With rev-vdW-DF2//r2SCAN+rVV10, we obtain for the reaction O-H* + Hf(NEtMe)4 → O-Hf(NEtMe)3* + HNEtMe (first ligand exchange) on hydroxylated monoclinic HfO2(001), with 7.6 bridging OH per nm² (1.06 nm² cell) (remark: r2SCAN+rVV10 missed its lab check on barriers; no saddle was found; the barrier from the intact adsorbed state is unknown) an overall barrier height, largest energy difference between any state and a later, higher one, counting desorption of 0.49 eV.